Computed values

1. entrance-channel complex for gas-phase formation of Ta(GeH2Cl)Cl4 from TaCl5 and GeH2 by insertion, singlet state: PBE0-D3(BJ)//ωB97X-D3(BJ) (remark: not checked against measurements) enthalpy minus the summed enthalpies of the isolated reactants, all at 298 K -112.9 kJ mol⁻¹
2. the reactant complex of the gas-phase oxidative addition Rh(C2H4)(acac) + CH3OH → RhH(C2H4)(CH3O)(acac), singlet; acac: acetylacetonate: ωB97M-V//ωB97X-D3(BJ) (remark: not checked against measurements) enthalpy minus the summed enthalpies of the isolated reactants, all at 298 K -102.5 kJ mol⁻¹
3. an intermediate of the gas-phase ligand exchange NbBr5 + BCl3 → NbBr4Cl + BBrCl2, singlet, with both the old and the new bonds: PW6B95-D3(BJ)//ωB97X-D3(BJ) (remark: not checked against measurements) enthalpy minus the summed enthalpies of the isolated reactants, all at 298 K 2.8 kJ mol⁻¹
4. product complex of the gas-phase protolysis ReF6 + CH3CH(CH3)OH → Re(CH3CH(CH3)O)F5 + HF, multiplicity: doublet: PW6B95-D3(BJ)//ωB97X-D3(BJ) (remark: not checked against measurements; strong spin-orbit coupling is left out) enthalpy minus the summed enthalpies of the isolated reactants, all at 298 K -90.8 kJ mol⁻¹
5. encounter complex for gas-phase conversion of ZrH3Cl and SiH4 into ZrH4 and SiH3Cl by ligand exchange, singlet state: r2SCAN-D4//ωB97X-D3(BJ) (remark: not checked against measurements) enthalpy minus the summed enthalpies of the isolated reactants, all at 298 K -38.8 kJ mol⁻¹
6. reactant complex of the gas-phase protolysis W((CH3)3CN)2(N(CH3)2)2 + CH3OH → W((CH3)3CN)2(N(CH3)2)(CH3O) + HN(CH3)2, singlet state: r2SCAN-D4//ωB97X-D3(BJ) (remark: not checked against measurements) enthalpy minus the summed enthalpies of the isolated reactants, all at 298 K -28.1 kJ mol⁻¹
7. reactant complex of the gas-phase ligand exchange MoCl5 + Al(N(CH3)2)3 → Mo(N(CH3)2)Cl4 + Al(N(CH3)2)2Cl, multiplicity: doublet: PW6B95-D3(BJ)//ωB97X-D3(BJ) (remark: not checked against measurements) enthalpy minus the summed enthalpies of the isolated reactants, all at 298 K -60.1 kJ mol⁻¹
8. reactant adduct in the vapor-phase protolysis step WCl5 + PH3 → W(PH2)Cl4 + HCl, multiplicity: doublet: r2SCAN-D4//ωB97X-D3(BJ) (remark: not checked against measurements; strong spin-orbit coupling is left out) enthalpy minus the summed enthalpies of the isolated reactants, all at 298 K -70.1 kJ mol⁻¹
9. intermediate of the gas-phase ligand exchange Si(OCH3)4 + SiH3N(CH3)2 → Si(N(CH3)2)(OCH3)3 + SiH3OCH3, singlet spin state, old bonds retained alongside the new: r2SCAN-D4//ωB97X-D3(BJ) (remark: not checked against measurements) enthalpy minus the summed enthalpies of the isolated reactants, all at 298 K 29.7 kJ mol⁻¹
10. the reactant complex of the gas-phase ligand exchange TaH3Cp2 + Al(CH3)3 → TaH2(CH3)Cp2 + AlH(CH3)2, singlet: PW6B95-D3(BJ)//ωB97X-D3(BJ) (remark: not checked against measurements) enthalpy minus the summed enthalpies of the isolated reactants, all at 298 K -77.4 kJ mol⁻¹
11. product complex of the vapor-phase ligand redistribution ZrH2F2 + SiH4 → ZrH3F + SiH3F, singlet state: ωB97M-V//ωB97X-D3(BJ) (remark: not checked against measurements) enthalpy minus the summed enthalpies of the isolated reactants, all at 298 K 70.6 kJ mol⁻¹
12. intermediate of the gas-phase ligand exchange Co(acac)2 + AlH(CH3)2 → CoH(acac) + Al(acac)(CH3)2, quartet, with both the old and the new bonds; acac: acetylacetonate: ωB97M-V//ωB97X-D3(BJ) (remark: not checked against measurements) enthalpy minus the summed enthalpies of the isolated reactants, all at 298 K -134.1 kJ mol⁻¹